Calculated properties

| Formula | Space group | System | Theory | Remark | Volume per atom [A^3/atom] |
|---|---|---|---|---|---|
| copper germanium telluride | Imm2 | -1% (010) biaxial strain | r2SCAN | - | 26.5 |
| MnFe2Ni | I4/mmm | - | PBEsol | doubtful | 10.7 |
| HgCu2Bi | Pmmn | - | PBEsol | - | 19.2 |
| Hf3V2In | Cmmm | - | MACE-MPA-0 (machine-learned potential) | - | 19.2 |
| Ga4CO4 | Cmc2_1 | - | r2SCAN | - | 13.6 |
| In2AlN3 | P3m1 | at 10 GPa | vdW-DF-cx | - | 13.2 |
| In4NSbAs2 | Pmm2 | - | HSE06 | - | 25.9 |
| ordered GaTa0.5Nb0.5O4 | Cm | - | BEEF-vdW | - | 12.9 |